crystal  space group  theory  net magnetic moment [μB/atom]
SrCuMnSe3  P2_1/m  DFT (r2SCAN)  0.68